Compound  Symmetry  System  Method  Remark  Result
low-density amorphous structure of InGaZnO4 at 5.53 grams per cubic centimetre  -  O atom (bonded to 1 Ga and 3 Zn; 3.06 Å from the defect) at interstitial H (charge +1; as a hydroxyl; nearest metals In at 2.5 Å, Zn at 2.6 Å, Zn at 2.8 Å, Ga at 2.9 Å and Zn at 3.2 Å)  LAK on r2SCAN geometries  such values missed their lab check; a learned potential made the glass  ¹⁷O quadrupolar coupling constant C_Q -2.72 MHz
a-InGaO (In:Ga = 2:1)  -  In atom (bonded to 5 O at 2.12 to 2.25 Å), pristine, quenched model 1  LAK on r2SCAN geometries  such values missed their lab check, which had only other elements; a learned potential made the glass; the sign means little, as η is near 1  ¹¹⁵In C_Q -219 MHz
amorphous In-Ga-Zn oxide (In:Ga:Zn = 2:1:3)  -  In atom (neighbours O at 2.11, 2.12, 2.13, 2.13, 2.33 and 2.35 Å; nearest metal Ga at 3.06 Å; 3.94 Å from the defect) at interstitial H (charge 0; as H on metal; nearest metals Zn at 1.6 Å, Zn at 1.7 Å, Zn at 1.9 Å, Zn at 3.2 Å and Zn at 3.2 Å)  HSE06 on r2SCAN geometries  a learned potential made the glass; the structure isn't a minimum in HSE06; this method's Ga and In couplings were 30 to 70% too small in two measured radicals; the isotropic part lacks core polarization; this form is never the stable one in HSE06  A_iso(¹¹⁵In) -96.0 MHz; A_min(¹¹⁵In) (hyperfine principal value of smallest magnitude) -87.0 MHz; ¹¹⁵In hyperfine interaction along the principal axis of second-strongest coupling -99.0 MHz; ¹¹⁵In hyperfine coupling tensor principal component (largest in magnitude) -101 MHz
gas-phase dissociative ionization e⁻ + Ni(CO)3(NCMe) → Ni(CO)2(NCMe)⁺ + CO + 2 e⁻  -  NCMe: acetonitrile  r2SCAN-D4//ωB97X-D3(BJ)  not checked against measurements; the double hybrid and the other functionals disagree  thermochemical threshold at 0 K 8.47 eV
4H-carborundum  P63mc  Y replacing Si (Y_Si), 4H polytype, charge 0, spin 1/2, on the quasi-cubic site of Si, about Cs symmetry, nucleus: C with 3 Si at 1.85 to 1.88 Å and 1 Y at 2.23 Å, with the most spin  hybrid DFT (HSE06)  -  A_iso(¹³C) 70.8 MHz; axial component b of the carbon-13 hyperfine tensor (A∥ = a + 2b) 54.3 MHz; net unpaired spin inside the atomic Voronoi polyhedron 0.571 electrons; Ns↑ − Ns↓ in the atom's PAW sphere 0.020 electrons; spin-up minus spin-down p occupation in the atom's PAW sphere 0.308 electrons
wurtzite ZnO doped with 8.33% Be on the cation sites  -  (0001) film, equibiaxial strain -1%, one SQS realization (Zn44Be4O48), single polarization domain  r2SCAN+rVV10  not checked against measurements  e33 1.16 C/m2; e31 -0.73 C/m2; e15 -0.56 C/m2; effective piezoelectric stress coefficient e31,f of a clamped film -1.28 C/m2
SiO2 on Si(111) (model 2)  -  mean line of the regular O atoms inside the amorphous SiO2 in a stack  r2SCAN ΔSCF on HSE06 geometries  one small model of the interface  O 1s BE (vs. Si VBM, calibrated to one measured peak) 532.49 eV
tetragonal copper dialuminide (CuAl2)  I4/mcm  Si replacing Cu (Si_Cu), rich conditions defined by equilibrium with the elemental solids or by vacancy formation energies falling to zero, other intermetallic or compound phases disregarded  DFT (r2SCAN)  not checked against measurements  defect formation energy of dissolved Si, Cu-rich chemical potentials, bulk Si reference 0.95 eV; defect formation energy of dissolved Si, Al-rich chemical potentials, bulk Si reference 0.47 eV